First-principles data

amorphous HfO<sub>2</sub> with 6.7×10¹⁴ OH/cm², reaction O-H* + Hf(NMe2)4 → O-Hf(NMe2)3* + HNMe2 (Hf(NMe2)4 = tetrakis(dimethylamido)hafnium) at a full inhibitor layer of CF3COOH (bound by CF3COOH + OH* → C2O2F3* + H2O; 4.2 per nm²), less one molecule per cell,, surface cell area 1.19 nm², p = 10 Pa | transition-state theory on rev-vdW-DF2//r2SCAN+rVV10 (remark: not checked against measurements; from a constrained structure, not a true saddle; one patch of a glass that a learned potential made; with estimated vibrations) | log10 of the net rate per site in s⁻¹, ignoring competing reactions (150 °C) -5.6 | log10 of the net rate per site in s⁻¹, ignoring competing reactions (250 °C) -5.5 | log10 of the net rate per site in s⁻¹, ignoring competing reactions (350 °C) -5.5
ZrO<sub>2</sub>:(Ga,Ta) in the polar Pca2₁ phase, on 12.5% and 12.5% of cation sites respectively, fully relaxed (zero stress), one Zr<sub>24</sub>Ga<sub>4</sub>Ta<sub>4</sub>O<sub>64</sub> SQS realization, single ferroelectric domain, Voigt axes 1 ∥ long lattice vector and 3 ∥ P counted from fluorite | r2SCAN+rVV10 (remark: not checked against measurements; linear only in small strains) | piezoelectric constant e31 -6.08 C/m² | piezoelectric constant e32 -5.16 C/m² | piezoelectric constant e15 -0.54 C/m² | piezoelectric constant e24 0.72 C/m²
HfCl<sub>4</sub> on α-cristobalite SiO<sub>2</sub> (101) with 4.9 Cl per square nanometre, coverage 0.61 × 10¹⁴ cm⁻², molecular state | r2SCAN+rVV10 | shortest bond from adsorbate Hf to surface Cl 3.13 Å | largest change in Hf-Cl bond length on adsorption 0.021 Å
CaAu<sub>2</sub> [Imma, orthorhombic], structure optimized with r2SCAN, axes chosen so that c > b > a | HSE06 + Boltzmann transport with a constant relaxation time (remark: the same calculation in r2SCAN missed its lab check on Hall coefficients for a constant mean free path) | ordinary weak-field Hall coefficient at 295 K (negative if electron-like) (field along a) -4.30 ×10⁻¹⁰ m³/C | ordinary weak-field Hall coefficient at 295 K (negative if electron-like) (field along b) -1.44 ×10⁻¹⁰ m³/C | ordinary weak-field Hall coefficient at 295 K (negative if electron-like) (field along c) -2.29 ×10⁻¹⁰ m³/C | ordinary weak-field Hall coefficient at 295 K (negative if electron-like) (averaged over directions) -2.67 ×10⁻¹⁰ m³/C